Simulation summary

At the r2SCAN + spin-orbit coupling level, electron transport in orthorhombic lithium titanyl phosphate (remark: The electrons are so heavy that they may hop rather than move in bands, which the calculation assumes) shows a S at carrier concentration 1e+18 cm⁻³ and T = 600 K of -848 uV/K, a S at carrier concentration 1e+19 cm⁻³ and T = 600 K of -650 uV/K, a S at carrier concentration 1e+20 cm⁻³ and T = 600 K of -452 uV/K and a S at carrier concentration 1e+21 cm⁻³ and T = 600 K of -253 uV/K.

According to HSE06 + spin-orbit coupling, electron transport in CrMg$_2$N$_4$Sr (Pmn2$_1$, #31) has a S at carrier concentration 1e+18 cm⁻³ and T = 600 K of -798 uV/K, a S at carrier concentration 1e+19 cm⁻³ and T = 600 K of -599 uV/K, a S at carrier concentration 1e+20 cm⁻³ and T = 600 K of -401 uV/K and a S at carrier concentration 1e+21 cm⁻³ and T = 600 K of -207 uV/K.

At the HSE06 + spin-orbit coupling level, holes in HfNb3O6 (R-3) shows a S at carrier concentration 1e+18 cm⁻³ and T = 600 K of 711 uV/K, a S at carrier concentration 1e+19 cm⁻³ and T = 600 K of 512 uV/K, a S at carrier concentration 1e+20 cm⁻³ and T = 600 K of 315 uV/K and a S at carrier concentration 1e+21 cm⁻³ and T = 600 K of 126 uV/K.

According to r2SCAN + spin-orbit coupling, electron transport in AlF$_9$In$_2$ (P321, #150) has a S at carrier concentration 1e+18 cm⁻³ and T = 600 K of -501 uV/K, a S at carrier concentration 1e+19 cm⁻³ and T = 600 K of -305 uV/K and a S at carrier concentration 1e+20 cm⁻³ and T = 600 K of -129 uV/K.

At the HSE06 + spin-orbit coupling level, holes in InGa2F9 (P321) (remark: The holes are so heavy that they may hop rather than move in bands, which the calculation assumes) shows a S at carrier concentration 1e+18 cm⁻³ and T = 600 K of 850 uV/K, a S at carrier concentration 1e+19 cm⁻³ and T = 600 K of 651 uV/K, a S at carrier concentration 1e+20 cm⁻³ and T = 600 K of 453 uV/K and a S at carrier concentration 1e+21 cm⁻³ and T = 600 K of 257 uV/K.

At the HSE06 + spin-orbit coupling level, holes in the valence band of GeSe$_3$TeZr (Cmc2$_1$, #36) shows a S at carrier concentration 1e+18 cm⁻³ and T = 600 K of 501 uV/K, a S at carrier concentration 1e+19 cm⁻³ and T = 600 K of 305 uV/K, a S at carrier concentration 1e+20 cm⁻³ and T = 600 K of 132 uV/K and a S at carrier concentration 1e+21 cm⁻³ and T = 600 K of 32 uV/K.

According to r2SCAN + spin-orbit coupling, electron transport in Ge$_4$O$_9$Sr (P321, #150) has a S at carrier concentration 1e+18 cm⁻³ and T = 600 K of -460 uV/K, a S at carrier concentration 1e+19 cm⁻³ and T = 600 K of -266 uV/K and a S at carrier concentration 1e+20 cm⁻³ and T = 600 K of -102 uV/K.

At the r2SCAN + spin-orbit coupling level, electrons in InGa7As8 (F-43m) (remark: The undoped crystal's own electrons and holes change the coefficient by 10 μV/K or more up to 10¹⁸ per cm³ at 900 K, and the second set's often at heavier doping and lower temperature too. Those values hang on the gap, and on giving electrons and holes the same relaxation time. r2SCAN usually makes a gap too narrow. HSE06 gives these bands a gap of 1.00 eV) shows a S at carrier concentration 1e+18 cm⁻³ and T = 600 K of -210 uV/K and a S at carrier concentration 1e+19 cm⁻³ and T = 600 K of -82 uV/K.

According to r2SCAN + spin-orbit coupling, electrons in Cu2ZnSnS4 (I-4) (remark: The undoped crystal's own electrons and holes change the coefficient by 10 μV/K or more up to 10¹⁸ per cm³ at 600 K and up to 10¹⁹ at 900 K, and the second set's often at heavier doping and lower temperature too. Those values hang on the gap, and on giving electrons and holes the same relaxation time. r2SCAN usually makes a gap too narrow. HSE06 gives these bands a gap of 1.32 eV) has a S at carrier concentration 1e+18 cm⁻³ and T = 600 K of -319 uV/K, a S at carrier concentration 1e+19 cm⁻³ and T = 600 K of -162 uV/K and a S at carrier concentration 1e+20 cm⁻³ and T = 600 K of -88 uV/K.

At the HSE06 + spin-orbit coupling level, holes in the valence band of rhombohedral indium(III) oxide shows a S at carrier concentration 1e+18 cm⁻³ and T = 600 K of 895 uV/K, a S at carrier concentration 1e+19 cm⁻³ and T = 600 K of 697 uV/K, a S at carrier concentration 1e+20 cm⁻³ and T = 600 K of 499 uV/K and a S at carrier concentration 1e+21 cm⁻³ and T = 600 K of 302 uV/K.

According to r2SCAN + spin-orbit coupling, holes in the valence band of As$_5$La$_3$Ti (P6$_3$/mcm, #193) (remark: The undoped crystal's own electrons and holes change the coefficient by 10 μV/K or more up to 10²¹ per cm³ at 300 K, up to 10²¹ at 600 K and up to 10²¹ at 900 K, and the second set's often at heavier doping and lower temperature too. Those values hang on the overlap, and on giving electrons and holes the same relaxation time. r2SCAN can close a real gap. HSE06 gives these bands no gap) has a S at carrier concentration 1e+18 cm⁻³ and T = 600 K of 22 uV/K, a S at carrier concentration 1e+19 cm⁻³ and T = 600 K of 22 uV/K, a S at carrier concentration 1e+20 cm⁻³ and T = 600 K of 22 uV/K and a S at carrier concentration 1e+21 cm⁻³ and T = 600 K of 16 uV/K.

According to r2SCAN + spin-orbit coupling, holes in the valence band of As$_3$Ga$_3$In$_2$S$_3$ (Pmm2, #25) has a S at carrier concentration 1e+18 cm⁻³ and T = 600 K of 661 uV/K, a S at carrier concentration 1e+19 cm⁻³ and T = 600 K of 463 uV/K, a S at carrier concentration 1e+20 cm⁻³ and T = 600 K of 269 uV/K and a S at carrier concentration 1e+21 cm⁻³ and T = 600 K of 88 uV/K.

According to HSE06 + spin-orbit coupling, holes in the valence band of CuGaGeS$_4$ (I$\bar{4}$, #82) has a S at carrier concentration 1e+18 cm⁻³ and T = 600 K of 750 uV/K, a S at carrier concentration 1e+19 cm⁻³ and T = 600 K of 551 uV/K, a S at carrier concentration 1e+20 cm⁻³ and T = 600 K of 355 uV/K and a S at carrier concentration 1e+21 cm⁻³ and T = 600 K of 170 uV/K.

At the r2SCAN + spin-orbit coupling level, electron transport in BiIn$_2$Te$_4$ (P4/nnc, #126) (remark: The undoped crystal's own electrons and holes change the coefficient by 10 μV/K or more up to 10¹⁸ per cm³ at 600 K and up to 10¹⁹ at 900 K, and the second set's often at heavier doping and lower temperature too. Those values, of which some even have their sign reversed, hang on the gap, and on giving electrons and holes the same relaxation time. r2SCAN usually makes a gap too narrow. HSE06 gives these bands a gap of 1.17 eV) shows a S at carrier concentration 1e+18 cm⁻³ and T = 600 K of -700 uV/K, a S at carrier concentration 1e+19 cm⁻³ and T = 600 K of -515 uV/K, a S at carrier concentration 1e+20 cm⁻³ and T = 600 K of -316 uV/K and a S at carrier concentration 1e+21 cm⁻³ and T = 600 K of -116 uV/K.

At the r2SCAN + spin-orbit coupling level, electrons in CaAl2Se4 (Cccm) shows a S at carrier concentration 1e+18 cm⁻³ and T = 600 K of -657 uV/K, a S at carrier concentration 1e+19 cm⁻³ and T = 600 K of -460 uV/K, a S at carrier concentration 1e+20 cm⁻³ and T = 600 K of -273 uV/K and a S at carrier concentration 1e+21 cm⁻³ and T = 600 K of -115 uV/K.

According to r2SCAN + spin-orbit coupling, holes in Cu2O3 (Fdd2) (remark: The undoped crystal's own electrons and holes change the coefficient by 10 μV/K or more up to 10¹⁸ per cm³ at 300 K, up to 10²⁰ at 600 K and up to 10²¹ at 900 K, and the second set's often at heavier doping and lower temperature too. Those values, of which some even have their sign reversed, hang on the gap, and on giving electrons and holes the same relaxation time. r2SCAN usually makes a gap too narrow. HSE06 gives these bands a gap of 1.52 eV; The holes are so heavy that they may hop rather than move in bands, which the calculation assumes) has a S at carrier concentration 1e+18 cm⁻³ and T = 600 K of -314 uV/K, a S at carrier concentration 1e+19 cm⁻³ and T = 600 K of -293 uV/K, a S at carrier concentration 1e+20 cm⁻³ and T = 600 K of 101 uV/K and a S at carrier concentration 1e+21 cm⁻³ and T = 600 K of 304 uV/K.

According to r2SCAN + spin-orbit coupling, electrons in BaMgS2 (Pmmn) has a S at carrier concentration 1e+18 cm⁻³ and T = 600 K of -500 uV/K, a S at carrier concentration 1e+19 cm⁻³ and T = 600 K of -304 uV/K and a S at carrier concentration 1e+20 cm⁻³ and T = 600 K of -128 uV/K.

At the r2SCAN + spin-orbit coupling level, holes in the valence band of AgPSe (Pnma, #62) (remark: The undoped crystal's own electrons and holes change the coefficient by 10 μV/K or more up to 10²⁰ per cm³ at 300 K, up to 10²⁰ at 600 K and up to 10²¹ at 900 K, and the second set's often at heavier doping and lower temperature too. Those values, of which some even have their sign reversed, hang on the overlap, and on giving electrons and holes the same relaxation time. r2SCAN can close a real gap. HSE06 gives these bands a gap of 0.02 eV) shows a S at carrier concentration 1e+18 cm⁻³ and T = 600 K of -40 uV/K, a S at carrier concentration 1e+19 cm⁻³ and T = 600 K of -38 uV/K, a S at carrier concentration 1e+20 cm⁻³ and T = 600 K of -27 uV/K and a S at carrier concentration 1e+21 cm⁻³ and T = 600 K of 47 uV/K.

According to HSE06 + spin-orbit coupling, holes in the valence band of PbTe$_2$ (Pa$\bar{3}$, #205) has a S at carrier concentration 1e+18 cm⁻³ and T = 600 K of 56 uV/K, a S at carrier concentration 1e+19 cm⁻³ and T = 600 K of 149 uV/K and a S at carrier concentration 1e+20 cm⁻³ and T = 600 K of 81 uV/K.

According to HSE06 + spin-orbit coupling, electron transport in AgIn$_5$Se$_8$ (P$\bar{4}$2m, #111) has a S at carrier concentration 1e+18 cm⁻³ and T = 600 K of -340 uV/K, a S at carrier concentration 1e+19 cm⁻³ and T = 600 K of -160 uV/K and a S at carrier concentration 1e+20 cm⁻³ and T = 600 K of -51 uV/K.

At the r2SCAN + spin-orbit coupling level, holes in BeSiAsP (Cc) shows a S at carrier concentration 1e+18 cm⁻³ and T = 600 K of 604 uV/K, a S at carrier concentration 1e+19 cm⁻³ and T = 600 K of 408 uV/K, a S at carrier concentration 1e+20 cm⁻³ and T = 600 K of 225 uV/K and a S at carrier concentration 1e+21 cm⁻³ and T = 600 K of 85 uV/K.

At the HSE06 + spin-orbit coupling level, holes in the valence band of GeIn$_2$Te (I$\bar{4}$2d, #122) shows a S at carrier concentration 1e+18 cm⁻³ and T = 600 K of 428 uV/K, a S at carrier concentration 1e+19 cm⁻³ and T = 600 K of 336 uV/K, a S at carrier concentration 1e+20 cm⁻³ and T = 600 K of 171 uV/K and a S at carrier concentration 1e+21 cm⁻³ and T = 600 K of 66 uV/K.

According to HSE06 + spin-orbit coupling, holes in the valence band of BiLa$_3$O$_7$ (Cmcm, #63) has a S at carrier concentration 1e+18 cm⁻³ and T = 600 K of 727 uV/K, a S at carrier concentration 1e+19 cm⁻³ and T = 600 K of 529 uV/K, a S at carrier concentration 1e+20 cm⁻³ and T = 600 K of 333 uV/K and a S at carrier concentration 1e+21 cm⁻³ and T = 600 K of 149 uV/K.

At the HSE06 + spin-orbit coupling level, electrons in calcite CaCO3 (R-3c) shows a S at carrier concentration 1e+18 cm⁻³ and T = 600 K of -742 uV/K, a S at carrier concentration 1e+19 cm⁻³ and T = 600 K of -543 uV/K, a S at carrier concentration 1e+20 cm⁻³ and T = 600 K of -348 uV/K and a S at carrier concentration 1e+21 cm⁻³ and T = 600 K of -175 uV/K.

According to r2SCAN + spin-orbit coupling, electron transport in S$_5$Sr$_2$ZnZr (Cmc2$_1$, #36) has a S at carrier concentration 1e+18 cm⁻³ and T = 600 K of -588 uV/K, a S at carrier concentration 1e+19 cm⁻³ and T = 600 K of -390 uV/K, a S at carrier concentration 1e+20 cm⁻³ and T = 600 K of -196 uV/K and a S at carrier concentration 1e+21 cm⁻³ and T = 600 K of -42 uV/K.

According to r2SCAN + spin-orbit coupling, holes in the valence band of Cu$_2$Se$_3$SiTeZn (Cm, #8) (remark: The undoped crystal's own electrons and holes change the coefficient by 10 μV/K or more up to 10¹⁸ per cm³ at 600 K and up to 10¹⁹ at 900 K, and the second set's often at heavier doping and lower temperature too. Those values, of which some even have their sign reversed, hang on the gap, and on giving electrons and holes the same relaxation time. r2SCAN usually makes a gap too narrow. HSE06 gives these bands a gap of 1.27 eV) has a S at carrier concentration 1e+18 cm⁻³ and T = 600 K of 597 uV/K, a S at carrier concentration 1e+19 cm⁻³ and T = 600 K of 412 uV/K, a S at carrier concentration 1e+20 cm⁻³ and T = 600 K of 239 uV/K and a S at carrier concentration 1e+21 cm⁻³ and T = 600 K of 123 uV/K.

At the r2SCAN + spin-orbit coupling level, holes in Na2H4Te2O7 (P-1) shows a S at carrier concentration 1e+18 cm⁻³ and T = 600 K of 768 uV/K, a S at carrier concentration 1e+19 cm⁻³ and T = 600 K of 570 uV/K, a S at carrier concentration 1e+20 cm⁻³ and T = 600 K of 371 uV/K and a S at carrier concentration 1e+21 cm⁻³ and T = 600 K of 172 uV/K.

According to HSE06 + spin-orbit coupling, electron transport in Ba$_2$BiLaO$_6$ (C2/m, #12) has a S at carrier concentration 1e+18 cm⁻³ and T = 600 K of -510 uV/K, a S at carrier concentration 1e+19 cm⁻³ and T = 600 K of -317 uV/K, a S at carrier concentration 1e+20 cm⁻³ and T = 600 K of -161 uV/K and a S at carrier concentration 1e+21 cm⁻³ and T = 600 K of -66 uV/K.

At the HSE06 + spin-orbit coupling level, electron transport in CaLu$_2$O$_4$ (Pnma, #62) shows a S at carrier concentration 1e+18 cm⁻³ and T = 600 K of -558 uV/K, a S at carrier concentration 1e+19 cm⁻³ and T = 600 K of -361 uV/K, a S at carrier concentration 1e+20 cm⁻³ and T = 600 K of -175 uV/K and a S at carrier concentration 1e+21 cm⁻³ and T = 600 K of -47 uV/K.

According to HSE06 + spin-orbit coupling, electron transport in LiH$_2$C$_5$O$_4$ (P$\bar{1}$, #2) (remark: The electrons are so heavy that they may hop rather than move in bands, which the calculation assumes) has a S at carrier concentration 1e+18 cm⁻³ and T = 600 K of -753 uV/K, a S at carrier concentration 1e+19 cm⁻³ and T = 600 K of -555 uV/K, a S at carrier concentration 1e+20 cm⁻³ and T = 600 K of -356 uV/K and a S at carrier concentration 1e+21 cm⁻³ and T = 600 K of -149 uV/K.

At the HSE06 + spin-orbit coupling level, holes in the valence band of As$_3$Be$_2$PSn$_2$ (C2, #5) shows a S at carrier concentration 1e+18 cm⁻³ and T = 600 K of 516 uV/K, a S at carrier concentration 1e+19 cm⁻³ and T = 600 K of 326 uV/K, a S at carrier concentration 1e+20 cm⁻³ and T = 600 K of 168 uV/K and a S at carrier concentration 1e+21 cm⁻³ and T = 600 K of 65 uV/K.

At the r2SCAN + spin-orbit coupling level, electrons in AgInTeS4 (Imma) (remark: The undoped crystal's own electrons and holes change the coefficient by 10 μV/K or more up to 10¹⁸ per cm³ at 900 K, and the second set's often at heavier doping and lower temperature too. Those values hang on the gap, and on giving electrons and holes the same relaxation time. r2SCAN usually makes a gap too narrow. HSE06 gives these bands a gap of 1.16 eV) shows a S at carrier concentration 1e+18 cm⁻³ and T = 600 K of -506 uV/K, a S at carrier concentration 1e+19 cm⁻³ and T = 600 K of -312 uV/K, a S at carrier concentration 1e+20 cm⁻³ and T = 600 K of -141 uV/K and a S at carrier concentration 1e+21 cm⁻³ and T = 600 K of -40 uV/K.